Calculated properties

When Y4CuZn2Ga intermetallic (R-3m) is calculated with r2SCAN, the n(Y 4d) per atom summed over filled states is 2.3, the Y 4d-band center vs. EF (occupied states) is -1.89 eV, the n(Cu 3d) per atom summed over filled states is 9.7, the Cu 3d-band center vs. EF (occupied states) is -3.05 eV, the n(Zn 3d) per atom summed over filled states is 9.9 and the Zn 3d-band center vs. EF (occupied states) is -7.31 eV.
When SrCoGa3 intermetallic (P63/mmc) is calculated with r2SCAN, the n(Co 3d) per atom summed over filled states is 8.0, the Co 3d-band center vs. EF (occupied states) is -2.08 eV, the n(Ga 4s) per atom summed over filled states is 1.3, the Ga 4s-band center vs. EF (occupied states) is -6.35 eV, the n(Ga 4p) per atom summed over filled states is 2.2 and the Ga 4p-band center vs. EF (occupied states) is -2.88 eV.
We ran r²SCAN+rVV10 on Sr2Pd3InSb4 (strontium palladium indium antimonide) (P-4m2) and found that its n(Pd 4d) per atom summed over filled states is 9.5, its Pd 4d-band center vs. EF (occupied states) is -3.24 eV, its n(In 5s) per atom summed over filled states is 1.1, its In 5s-band center vs. EF (occupied states) is -6.70 eV, its n(In 5p) per atom summed over filled states is 2.1 and its n(Sb 5s) per atom summed over filled states is 1.6.
We ran r2SCAN on ScCuZn3 intermetallic (P21/m) and found that its n(Sc 3d) per atom summed over filled states is 2.2, its Sc 3d-band center vs. EF (occupied states) is -1.75 eV, its n(Cu 3d) per atom summed over filled states is 9.8, its Cu 3d-band center vs. EF (occupied states) is -3.20 eV, its n(Zn 3d) per atom summed over filled states is 10 and its Zn 3d-band center vs. EF (occupied states) is -7.61 eV.
We ran r²SCAN+rVV10 on metatelluric acid (P21/c) and found that its n(O 2p) per atom summed over filled states is 5.0 and its occupied O 2p band center relative to the valence band maximum is -2.69 eV.
When NaBaPO4 (P3m1) is calculated with r2SCAN, the n(Ba 5p) per atom summed over filled states is 5.9, the occupied Ba 5p band center relative to the valence band maximum is -10.41 eV, the n(P 3p) per atom summed over filled states is 1.1, the occupied P 3p band center relative to the valence band maximum is -4.64 eV, the n(O 2p) per atom summed over filled states is 5.2 and the occupied O 2p band center relative to the valence band maximum is -2.36 eV.
When LaFeN3 (lanthanum iron nitride) (C2/m) is calculated with r2SCAN, the n(La 5d) per atom summed over filled states is 1.5, the occupied La 5d band center relative to the valence band maximum is -3.34 eV, the n(La 4f) per atom summed over filled states is 0.2, the occupied La 4f band center relative to the valence band maximum is -2.43 eV, the n(Fe 3d) per atom summed over filled states is 6.5 and the occupied Fe 3d band center relative to the valence band maximum is -2.36 eV.
We ran r2SCAN on Y5Cu4Al intermetallic (P4/mmm) and found that its n(Y 4d) per atom summed over filled states is 2.2, its Y 4d-band center vs. EF (occupied states) is -1.98 eV, its n(Cu 3d) per atom summed over filled states is 9.7, its Cu 3d-band center vs. EF (occupied states) is -3.15 eV, its n(Al 3p) per atom summed over filled states is 2.3 and its Al 3p-band center vs. EF (occupied states) is -2.00 eV.
When Ba2SrLaO4 (P2/m) is calculated with r2SCAN, the n(Ba 5p) per atom summed over filled states is 5.8, the Ba 5p-band center vs. EF (occupied states) is -14.22 eV, the n(La 5d) per atom summed over filled states is 1.4, the La 5d-band center vs. EF (occupied states) is -4.21 eV, the n(La 4f) per atom summed over filled states is 0.2 and the La 4f-band center vs. EF (occupied states) is -4.16 eV.
When Tl2HCl3 (P-1) is calculated with r²SCAN+rVV10, the n(Tl 6s) per atom summed over filled states is 1.9, the occupied Tl 6s band center relative to the valence band maximum is -3.12 eV, the n(Tl 6p) per atom summed over filled states is 0.7, the n(H 1s) per atom summed over filled states is 0.5, the occupied H 1s band center relative to the valence band maximum is -6.13 eV and the n(Cl 3p) per atom summed over filled states is 5.4.
When CoNi2Sb6 (cobalt nickel antimonide) (P-31m) is calculated with r2SCAN, the n(Co 3d) per atom summed over filled states is 8.0, the Co 3d-band center vs. EF (occupied states) is -1.69 eV, the n(Ni 3d) per atom summed over filled states is 8.9, the Ni 3d-band center vs. EF (occupied states) is -2.47 eV, the n(Sb 5s) per atom summed over filled states is 1.7 and the Sb 5s-band center vs. EF (occupied states) is -9.32 eV.
When YPd8P2 (yttrium palladium phosphide) (C2/m) is calculated with r2SCAN, the n(Y 4d) per atom summed over filled states is 1.8, the Y 4d-band center vs. EF (occupied states) is -2.94 eV, the n(Pd 4d) per atom summed over filled states is 9.2, the Pd 4d-band center vs. EF (occupied states) is -3.17 eV, the n(P 3p) per atom summed over filled states is 3.4 and the P 3p-band center vs. EF (occupied states) is -5.27 eV.